| Compound | Case | Functional | Remark | Result |
|---|---|---|---|---|
| SiO₂ (amorphous, Si-CH₃ coverage 4.1 nm⁻²) | etch step (*O)3Si(CH3) + HF(g) + H2O(g) → (*O)2SiF(CH3) + *OH + H2O(g) (HF breaking the Si-O back bond, with H2O as the proton's relay), surface Si with pre-reaction bonds to O of 1.62, 1.64 and 1.67 Å and to C of 1.85 Å, of which the 1.62 Å one breaks, lateral cell area 1.45 nm² | transition-state theory on rev-vdW-DF2//r2SCAN+rVV10 | r2SCAN+rVV10 missed its lab check on barriers; may include the release of crowding strain; one patch of a glass that a learned potential made; one site of one small amorphous model | log10 of the rate constant of crossing the barrier in s⁻¹ (from the adsorbed state, 25 °C) -2.9; log10 of the rate constant of crossing the barrier in s⁻¹ (from the adsorbed state, 250 °C) 2.9; log10 of the rate constant of crossing the barrier in s⁻¹ (from the adsorbed state, 600 °C) 5.9 |
| otherwise H-terminated Si(001)-(2×1) | reaction Ge2H6(g) → GeH3* + GeH3* (dissociative adsorption) at neighbouring atoms of two dimers in one row (bare Si and bare Si), surface cell area 2.36 nm² | transition-state theory on HSE06-D3(BJ)//r2SCAN+rVV10 | r2SCAN+rVV10 missed its lab check on barriers; a lower path may exist | log10 of the rate constant of crossing the barrier in s⁻¹ (from the adsorbed state, 800 °C) 9.3; log10 of the rate constant of crossing the barrier in s⁻¹ (from the adsorbed state, 1000 °C) 9.7 |
| Ir(111) surface, no adsorbates or surface termination groups | reaction Me* + H* → CH4 (ligand's removal by adsorbed hydrogen; following CH4 → Me* + H*), surface cell area 1.02 nm² | transition-state theory on r2SCAN+rVV10 | not checked against measurements | log10 of the rate constant of crossing the barrier in s⁻¹ (100 °C) 4.4; log10 of the rate constant of crossing the barrier in s⁻¹ (200 °C) 6.4; log10 of the rate constant of crossing the barrier in s⁻¹ (300 °C) 7.6; log10 of the rate constant of crossing the barrier in s⁻¹ (400 °C) 8.5 |
| β-Si₃N₄(0001) with 6.0 surface NH₂ and 6.0 surface NH species per square nanometre | reaction N-WCl4* + NH3 → N-WCl3(NH2)* + HCl (co-reactant's ligand exchange; following N-H* + WCl5 → N-WCl4* + HCl; the grafted W is bonded to one N of the surface; one surface proton has also moved), surface cell area 1.50 nm² | transition-state theory on HSE06-D3(BJ)//r2SCAN+rVV10 | r2SCAN+rVV10 missed its lab check on barriers; the products lie above the transition state | log10 of the rate constant of crossing the barrier in s⁻¹ (from the adsorbed state, 400 °C) 3.6 |
| hydroxylated monoclinic ZrO₂(1̄11) surface with a bridging OH density of 4.5 nm⁻² | reaction O-Zr(C5H5)(NMe2)2* + H2O → O-Zr(C5H5)(NMe2)(OH)* + HNMe2 (co-reactant's ligand exchange; following O-H* + ZrCp(NMe2)3 → O-Zr(C5H5)(NMe2)2* + HNMe2; the grafted Zr is bonded to two O of the surface), surface cell area 1.33 nm² | transition-state theory on rev-vdW-DF2//r2SCAN+rVV10 | r2SCAN+rVV10 missed its lab check on barriers; a higher saddle may lie on the way; the barrier may be largely the molecule's release from another site | log10 of the rate constant of crossing the barrier in s⁻¹ (from the adsorbed state, 400 °C) 1.0 |
| H/Si(001)-(2×1) with ε∥ = −3.0% | reaction C (second layer) + Si (top layer) → C (top layer) + Si (second layer) (direct exchange between the top two layers; the two bonded atoms swap places directly, with no adatom or vacancy to help), surface cell area 2.22 nm² | transition-state theory on HSE06-D3(BJ)//r2SCAN+rVV10 with a ωB97M-V cluster correction | not checked against measurements | log10 of the rate constant of crossing the barrier in s⁻¹ (400 °C) -11.9; log10 of the rate constant of crossing the barrier in s⁻¹ (600 °C) -6.0; log10 of the rate constant of crossing the barrier in s⁻¹ (800 °C) -2.3; log10 of the rate constant of crossing the barrier in s⁻¹ (1000 °C) 0.2 |
| hydroxyl-terminated α-Al₂O₃(0001), 15.3 bridging OH per nm² | reaction O-SiMe2(NMe2)* + H2O → O-SiMe2(OH)* + HNMe2 (co-reactant's ligand exchange; following O-H* + SiMe2(NMe2)2 → O-SiMe2(NMe2)* + HNMe2; the grafted Si is bonded to one O of the surface), surface cell area 1.37 nm² | transition-state theory on RPBE//r2SCAN+rVV10 | r2SCAN+rVV10 missed its lab check on barriers | log10 of the rate constant of crossing the barrier in s⁻¹ (from the adsorbed state, 300 °C) -3.9 |
| clean AlN(10-10) | reaction Mg (adatom) + Al (top layer) → Mg (top layer) + Al (adatom) (an adatom's exchange into the top layer), 1.23 nm² cell | transition-state theory on HSE06-D3(BJ)//r2SCAN+rVV10 | not checked against measurements | log10 of the rate constant of crossing the barrier in s⁻¹ (from an intermediate, 1100 °C) 7.1; log10 of the rate constant of crossing the barrier in s⁻¹ (from an intermediate, 1350 °C) 8.0; log10 of the rate constant of crossing the barrier in s⁻¹ (from an intermediate, 1600 °C) 8.7 |
| Ge(111), with one H on each top Ge atom | etch step (*Ge)3GeH + HF(g) + NH3(g) → (*Ge)3GeF + H2(g) + NH3(g) (HF replacing H, with NH3 as the proton's relay), 1.25 nm² cell | transition-state theory on r2SCAN+rVV10 | this method missed its lab check on barriers | log10 of the rate constant of crossing the barrier in s⁻¹ (from the adsorbed state, 25 °C) -7.8; log10 of the rate constant of crossing the barrier in s⁻¹ (from the adsorbed state, 250 °C) 0.5; log10 of the rate constant of crossing the barrier in s⁻¹ (from the adsorbed state, 600 °C) 4.9 |
| clean amorphous HfO₂ surface | etch step Cl2(g) → Cl (on 1 Hf and 1 O) + Cl (on 1 Hf) (Cl2 breaking its Cl-Cl bond), surface unit cell of 1.19 nm² | transition-state theory on RPBE//r2SCAN+rVV10 | not checked against measurements; one patch of a glass that a learned potential made | log10 of the rate constant of crossing the barrier in s⁻¹ (from the adsorbed state, 25 °C) 8.3 |
| Si₀.₅Ge₀.₅(100)-2×1 capped with one H per dimer atom | etch step (*Ge)(*GeH)(*Si)SiH + H2O(g) + H2O(g) → (*Ge)(*GeH)(*Si)Si(OH) + H2(g) + H2O(g) (H2O replacing H, with a second H2O as the proton's relay), reactant-state bonds at one Si centre: r(Si–H) = 1.49 Å, r(Si–Si) = 2.36 Å, r(Si–Ge) = 2.40/2.45 Å, cell area = 1.22 nm² | transition-state theory on r2SCAN+rVV10 | this method missed its lab check on barriers; one random arrangement of the alloy | log10 of the rate constant of crossing the barrier in s⁻¹ (from the adsorbed state, 25 °C) -6.2; log10 of the rate constant of crossing the barrier in s⁻¹ (from the adsorbed state, 250 °C) 0.7; log10 of the rate constant of crossing the barrier in s⁻¹ (from the adsorbed state, 600 °C) 4.3 |
| Cu(111) with its terrace covered by 4.6 F per nm² | etch step *CuF + *F → CuF2(g) (the Cu is an adatom, and takes F from the terrace), surface unit cell of 0.88 nm² | transition-state theory on r2SCAN+rVV10 | not checked against measurements; the products lie above the transition state | log10 of the rate constant of crossing the barrier in s⁻¹ (from the start of the path, 25 °C) 9.0; log10 of the rate constant of crossing the barrier in s⁻¹ (from the start of the path, 250 °C) 10.8; log10 of the rate constant of crossing the barrier in s⁻¹ (from the start of the path, 600 °C) 11.7 |